{"compound": "ZrMnGe", "system": "(001) film, about 14 Å thick (on the ordered crystal's own axes)", "method": "HSEsol", "remark": "doubtful", "WF [eV]": 3.24}
{"compound": "Nb2Cr3Si", "space_group": "P63/mmc", "system": "neutral Cr-on-Nb antisite, 36-atom cell, from the pure elements", "method": "SCAN+rVV10", "remark": "doubtful: it includes the strain energy of another functional's geometry", "defect formation enthalpy ΔH_f [eV]": 1.82}
{"compound": "molybdenum iridium silicide MoIrSi", "space_group": "Pnma", "system": "As dopant on a Si site, 1-in-8 replacement", "method": "r2SCAN+SOC", "ΔE_sub [eV]": 1.28}
{"compound": "Pb5Sn2Se6Te", "space_group": "P1", "system": "neutral Se vacancy (site 6 of 6), 28-atom cell, from the pure elements", "method": "PET-MAD-S 1.6 (machine-learned potential)", "defect formation enthalpy ΔH_f [eV]": 2.48}
{"compound": "ordered Sn0.5Ge0.5Bi2Se4", "space_group": "Cm", "method": "HSE06+D3(BJ)", "remark": "doubtful: it includes the strain energy of another functional's geometry", "E_form [eV per atom]": -0.37}
{"compound": "ordered RbKAgAs0.25P0.75", "space_group": "Cm", "method": "r2SCAN meta-GGA", "remark": "doubtful", "directional harmonic mean hole mass ⟨1/m_h*⟩⁻¹ [m0]": 2.718}
{"compound": "intermetallic FePtCu2", "space_group": "P4mm", "system": "(110) surface plane, 3.8 Å thick", "method": "r2SCAN meta-GGA", "electronic DOS in a window of about ±0.2 eV centered on the Fermi energy [states/eV per atom]": 0.583, "degree of spin polarisation around E_F [%]": -48.13, "largest local spin magnetic moment μ_spin [μ_B]": 3.310}
{"compound": "tantalum molybdenum rhenium sulfide TaMo3ReS10", "system": "2D slab", "method": "HISS", "ionization potential [eV]": 5.92}
{"compound": "Zr2VS4Te2", "space_group": "Cm", "system": "neutral Li interstitial, 27-atom cell", "method": "PBEsol+DMFT", "largest long-lived d-shell local moment in the paramagnetic state [μ_B]": 1.791, "largest instantaneous d-shell magnetic moment [μ_B]": 2.332}
{"compound": "francium rubidium copper telluride FrRbCu2Te2", "space_group": "Cm", "system": "(010) surface plane, 4.3 Å thick", "method": "GGA-PBEsol", "surface formation energy [J/m²]": 0.44}
{"compound": "WC-type NbN", "system": "Au dopant on a Nb site, 1-in-27 replacement", "method": "vdW-DF2", "remark": "doubtful: the average over energy may be far from the value at the Fermi level itself, and can even change the other way", "electronic DOS in a window of about ±0.4 eV centered on the Fermi energy [states/eV per atom]": 0.147}
{"compound": "intermetallic FeCoSn2", "space_group": "P4/mmm", "method": "r2SCAN meta-GGA", "total magnetic moment per atom [μ_B/atom]": 0.51}
{"compound": "intermetallic V2MoRu", "space_group": "P4/mmm", "system": "Ag dopant on a Ru site, 1-in-8 replacement", "method": "GGA-PBEsol", "electronic DOS in a window of about ±0.4 eV centered on the Fermi energy [states/eV per atom]": 0.732}
{"compound": "barium yttrium molybdenum oxide Ba2YMoO6", "space_group": "Fm-3m", "system": "W dopant on a Mo site, 1-in-4 replacement", "method": "r2SCAN+SOC", "remark": "doubtful: it includes the strain energy of another functional's geometry", "ΔE_sub [eV]": -0.72}
{"compound": "L12 Fe3Ni", "system": "(111) surface plane, 8.0 Å thick", "method": "WC", "remark": "doubtful: it includes the strain energy of another functional's geometry", "surface formation energy [J/m²]": 2.60}
{"compound": "intermetallic Cs2Rb2HgBi2", "space_group": "R-3m", "system": "Sb dopant on a Bi site, with 25% antimony", "method": "HSE06 hybrid DFT", "cell parameter a [Å]": 6.467, "lattice parameter c [Å]": 32.14, "mean nearest-neighbor distance d_NN of the dopant site [Å]": 2.672, "volume change per atom [%]": -1.192}
{"compound": "Sn3Te2S4", "system": "sheet", "method": "PBEsol+D3(BJ)", "E_form [eV per atom]": -0.28}
{"compound": "Ti3TaC2N2", "space_group": "R-3m", "system": "(11-20) surface plane, 4.6 Å thick", "method": "GGA-PBEsol", "electronic DOS in a window of about ±0.2 eV centered on the Fermi energy [states/eV per atom]": 0.475}
{"compound": "intermetallic ZrIr2Pd", "space_group": "P4/mmm", "system": "W dopant on a Zr site, 1-in-8 replacement", "method": "r2SCAN meta-GGA", "ΔE_sub [eV]": 2.17}
{"compound": "Ta2W3C5", "space_group": "Cm", "system": "V substituting for W (site 2 of 2), 1 in 9", "method": "WC", "remark": "doubtful: it includes the strain energy of another functional's geometry", "ΔE_sub [eV]": 0.33}
{"compound": "intermetallic TiNbPdZn", "space_group": "P4mm", "system": "(110) surface plane, 7.9 Å thick", "method": "HSE06 hybrid DFT", "calculated band gap E_g [eV]": 0.00}
{"compound": "Ag2CdP2S6", "space_group": "C2/c", "method": "r2SCAN+D4", "remark": "doubtful: it includes the strain energy of another functional's geometry", "E_form [eV per atom]": -0.45}
{"compound": "intermetallic AgCu8", "space_group": "R-3", "system": "(0001) surface plane, 6.3 Å thick", "method": "BLYP", "WF [eV]": 4.35}
{"compound": "VFe2Pt2", "space_group": "C2/m", "system": "(100) surface, 8.9 Å film", "method": "GGA-PBEsol", "remark": "doubtful", "mean distance to the closest neighbouring atom [Å]": 2.508, "geometric slab thickness excluding atomic radii [Å]": 7.938, "minimum nearest-neighbour distance [Å]": 2.435}